Calculated properties

cubic Au1 Ni4 Ta1 (F4̄3m)
functional: r²SCAN
modulus of rigidity: 107 GPa
elastic modulus: 280 GPa
Poisson coefficient: 0.31
theoretical density: 13.7 g/cm3
bulk modulus: 241 GPa
A^U: 0.07

Mg3Sb2 (P-3m1)
functional: GW (G₀W₀@r²SCAN)
computed band gap: 0.96 eV
experiment: band gap = 0.82 eV (0 K)

tetragonal Cu1 Mn1 Se2 Tl1 (I4̄m2)
functional: r²SCAN
Tl-site V_zz: 0.41 ×10²¹ V/m²
Tl quadrupolar asymmetry parameter η_Q: 0.46
Cu-site V_zz: -0.50 ×10²¹ V/m²
Cu quadrupolar asymmetry parameter η_Q: 0.02
Cu quadrupolar coupling magnitude: 2.68 MHz
highest Cu NQR frequency: 1.34 MHz

Ra4Au (Pm-3m)
functional: r²SCAN
mean net atomic charge of Ra from Bader analysis: 0.41 e
mean net atomic charge of Au from Bader analysis: -1.63 e

monoclinic Bi1 Fe1 O3 (C2/m)
functional: r²SCAN+U
absolute local spin moment on Fe including SOC: 3.89 μ_B

AgAuAl2Te4 (I-42m)
functional: r²SCAN+rVV10
energy offset between the first and second valence bands: 0.00 eV

tetragonal Ag1 As1 Pt5 (P4/mmm)
functional: r²SCAN
PDOS(E_F) of platinum 5d orbitals per eV per atom of Pt: 0.65
PDOS(E_F) of silver 4d orbitals per eV per atom of Ag: 0.21
PDOS(E_F) of arsenic 4s orbitals per eV per atom of As: 0.074
PDOS(E_F) of arsenic 4p orbitals per eV per atom of As: 0.33

La5Sb4P (I4/mmm)
functional: HSE
computed band gap: 0.00 eV

orthorhombic Cu2 I2 S1 Zn1 (Cmc2₁)
functional: r²SCAN+rVV10
Cu–S nearest-neighbor distance: 2.21 angstrom
Zn–S nearest-neighbor distance: 2.26 angstrom
Cu–I nearest-neighbor distance: 2.62 angstrom

ScRh3Al2 (P4/mmm)
functional: r²SCAN
average volume per atom: 14.3 Å3/atom

triclinic Ba1 Be1 O7 P2 (P1̄)
functional: r²SCAN shifted to the HSE06 gap
refractive index at 589 nm in a direction 31° from the b axis: 1.64
refractive index at 589 nm in a direction 25° from the a axis: 1.66
n(589 nm) at 36° from c: 1.66

cubic Fe1 Ga1 Rh1 Ta1 (F4̄3m)
functional: r²SCAN
PDOS(E_F) of tantalum 5d orbitals per eV per atom of Ta: 0.28
PDOS(E_F) of iron 3d orbitals per eV per atom of Fe: 0.43
PDOS(E_F) of rhodium 4d orbitals per eV per atom of Rh: 0.27
PDOS(E_F) of gallium 4s orbitals per eV per atom of Ga: 0.012
PDOS(E_F) of gallium 4p orbitals per eV per atom of Ga: 0.14